wurtzite Al0.75Sc0.25N with In on 2.08% of the cation sites, stress-free, one quasi-random Al35Sc12InN48 cell / HSE06 (remark: not checked against measurements) / lattice constant a 3.227 Å / c-axis length 5.021 Å
clean TiN(100), Mo(C6H6)2 adsorbed on a full inhibitor layer of acetylacetone (enol) (bound by Hacac → C5H7O2* + ½ H2; 3.4 per nm²), 1.78 nm² cell, gas at 10 Pa / transition-state theory on optB88-vdW//r2SCAN+rVV10 (remark: not checked against measurements; a structure isn't fully relaxed; its electronic state is in doubt; with estimated vibrations) / log10(θ) at adsorption-desorption equilibrium for the intact molecule, 250 °C, reactions ignored -6.2
Os in P6$_3$/mmc, migration of the oxygen interstitial, in the fastest direction, along [001] / PBEsol + harmonic transition-state theory on rescaled r2SCAN geometries and vibrations (remark: the same calculation in r2SCAN missed its lab check on diffusivities; most of the impurity would be trapped at vacancies, so a measured diffusivity would be lower; reaching this path from the most stable site may cost more) / common logarithm of the diffusion constant in m² s⁻¹ at 100 °C -26.2 / common logarithm of the diffusion constant in m² s⁻¹ at 400 °C -17.4 / common logarithm of the diffusion constant in m² s⁻¹ at 800 °C -13.4 / diffusion activation energy Q (from the slope of the Arrhenius plot at 400 °C) 1.46 eV / common logarithm of the diffusion frequency factor D₀ in m²/s at 400 °C -6.5
gaseous GeF4(NH2Me) / PBE0-D3(BJ) / electric dipole moment 6.78 D / E(HOMO) -10.00 eV / calculated HOMO–LUMO gap 8.93 eV / zero-point vibrational energy 205.9 kJ mol⁻¹ / standard molar entropy at 298 K 393 J/(mol K) / strongest infrared absorption peak, harmonic wavenumber 718 cm⁻¹
CH$_2$CH* + O* → C$_2$H$_2$* + OH* step on the (111) surface of Cu / RPBE//rev-vdW-DF2 (remark: not checked against measurements) / reaction energy E$_{rxn}$, non-interacting separate adsorbates -0.43 eV
interstitial H near the interface of amorphous HfO2 on amorphous InGaZn4O7, 6.4 Å into the amorphous InGaZn4O7 from interface 2, bonded to 1 O at charge +1, bonded to 1 Ga at charge -1 / HSE06 (remark: one site in one model) / net spin magnetic moment in charge state -1 0.00 μB / nearest-neighbour distance of the H atom (H–Ga), q = -1 1.601 Å / IAO charge of the H atom, charge state -1 -0.23 e
dissociative electron ionisation of an isolated SiHFClI molecule giving neutral SiHClI, F⁺ and 2 outgoing electrons / PBE0-D3(BJ)//ωB97X-D3(BJ) (remark: not checked against measurements) / thermodynamic threshold (T = 0 K) 23.63 eV
reaction Ru(EtCp)(dmpd)* → Ru(EtCp)* + dmpd* on Ru(0001) precovered with 5.0 O per nm², 1.59 nm² cell, dmpd: 2,4-dimethylpentadienyl / RPBE//rev-vdW-DF2 (remark: the barrier may be too high, as the path starts above the reactants' lowest state; the path may rise further; only an estimate, as no saddle converged; the reactant is unbound in this method, so this means little) / E$_a$ from the adsorbed reactant 2.82 eV
reaction Al(EtCp)Cl* → Al(EtCp)* + Cl* on Al-terminated RuAl(100) / optB88-vdW//rev-vdW-DF2 (remark: the same calculation in rev-vdW-DF2 missed its lab check; the top lies below the separated reactants or products) / E$_a$ from the adsorbed reactant 0.32 eV
SiMe3Cl adsorbed on bare Si0.5Ge0.5(100), with buckled dimers (p(2×2)), coverage 0.82 per nm², reacted: split into SiC3H9 (on Ge) and Cl (on Si), 1 Si-Cl bond opened / RPBE-D3//r2SCAN+rVV10 (remark: the same calculation in r2SCAN+rVV10 missed its lab check; one random arrangement of the alloy; other products may be lower) / reaction energy for chemisorption from the gas, with reaction at the surface (negative = exothermic) -1.62 eV
reaction 5 Ni(EtCp)2(g) + 3 AlI3(g) → Ni5Al3(s) + 10 cyclo[C(CHCH3)CHCHCHCH](g) + 5 H2(g) + 9/2 I2(g) / RPBE//rev-vdW-DF2 (remark: this method missed its lab check, putting depositions too far uphill) / E$_{elec}$(products) − E$_{elec}$(reactants) 9.30 eV / Gibbs free energy change at 200 °C for gaseous reactants and products each at 1 bar 0.23 eV / Gibbs free energy change at 300 °C for gaseous reactants and products each at 1 bar -1.34 eV / Gibbs free energy change at 400 °C for gaseous reactants and products each at 1 bar -2.93 eV
beta-Ga$_2$O$_3$ in C2/m, carbon substituting for oxygen (C$_{O}$), threefold (two tetrahedral Ga neighbors) O site, charge +4, C relaxed off the site, like an interstitial beside a vacancy, no free-carrier scattering, 1e20 defects/cm³ / PBEsol (partly with r2SCAN force constants) + T-matrix and Boltzmann transport (remark: the same calculation in r2SCAN missed its lab check on dopants that give free carriers; the defect's scattering is probably a little low; the longest shear waves are probably too slow; rough, as an atom is too loosely held to be harmonic) / average inverse phonon lifetime due to defects at 1 THz 34 ns⁻¹